formula	system	theory	remark	result
the aqueous oxidation of the Si-Si bond of Si(SiH3)F2-SiH3 (a cluster model of silicon) by HO2⁻	6 further explicit waters, etchant at 1 mol/L, multistep oxidation	LC-ωPBE-D3(BJ)/SMD//B3LYP-D4	this method missed its lab check; no saddle was found, so a constrained structure stands in for it	ΔG_TS1 relative to the sum of the isolated reactants (Si–O bond making, T = 25 °C) 21.4 kJ/mol
wet-etch reaction in which aqueous HF₂⁻ breaks the Si-Si bond of silicon modeled as a Si(SiH₃)(OH)₂-SiH₃ cluster	1 further explicit water, etchant at 1 mol/L, associative path	ωB97M-V/C-PCM//B3LYP-D4	this method missed its lab check; the vibrations don't confirm a saddle; with so few waters the separated reactants lie too high, so the etchant seems too reactive	ΔG_TS1 relative to the sum of the isolated reactants (Si–F bond making, T = 25 °C) 41.2 kJ/mol
Si–Si bond oxidation in Si(SiH₃)₂F-SiH₃ (Si cluster model) by aqueous ClO⁻	3 further explicit waters, etchant at 1 mol/L, multistep oxidation	r2SCAN-D4/SMD//B3LYP-D4	this method missed its lab check; no saddle was found, so a constrained structure stands in for it	ΔG_TS1 relative to the sum of the isolated reactants (Si–O bond making, T = 25 °C) 35.5 kJ/mol
the aqueous cleavage of the Ge-Ge bond of GeH(GeH3)2-GeH3 (a cluster model of germanium) by OH⁻ with N(CH3)4⁺	3 further explicit waters, etchant at 1 mol/L, its parts already together, direct path with no adduct	ωB97M-V/SMD//B3LYP-D4	this method missed its lab check; no saddle was found, so a constrained structure stands in for it	free energy of TS1 (forming Ge-O, breaking Ge-Ge) relative to isolated reactants at 25 °C 83.2 kJ/mol